According to DFT-r2SCAN, Fe on the Os site in OsClBr3 (space group Cc) (site fraction 1/6) has a calculated E_LUMO − E_HOMO of 0.072 eV.